When Zr4C3N (space group R-3m) is calculated with r2SCAN, the magnetic moment is 0.00 Bohr magnetons per atom.